DFT results

clean amorphous InGaZnO4 surface, surface In atom (bonded to 4 O; 4.2 Å below the adsorbate-free surface's top heavy atom) beside reacted F2 (split into F (on Ga and Zn) and F (on Zn)), surface coverage 0.86 nm⁻² by r2SCAN+rVV10 (remark: one small patch, and a learned potential made the glass; other products may be lower) => smallest bond length d(In–O) 2.04 angstrom, max. In-O bond distance 2.09 angstrom